Calculated properties

Task: estimate the r2SCAN+rVV10 result for orthorhombic Rb5Te2Br [Imm2].
Answer: magnetization M 0.00 Bohr magnetons per atom